Calculated properties

With r2SCAN+rVV10, we obtain for the etch step (*O)SiF3 + CF2(g) → SiF3-CF2-*O (CF2 inserting into the Si-O back bond; once the site has reacted with 2 HF) on OH-terminated SiO2(101) (α-cristobalite, single silanols, 4.9 OH nm⁻²) (cell area 1.63 nm²) (remark: charges from the smooth valence density) a Bader charge of the reacting Si atom at the transition state of 3.24 e, a Bader charge of the reacting O atom at the transition state of -1.38 e and a Bader charge of the reacting C atom at the transition state of 1.14 e.